{"compound": "monoclinic CdSr2BaTe4", "space_group": "P2/m", "method": "MACE-MPA-0 (machine-learned potential)", "formation enthalpy [eV per atom]": -1.3}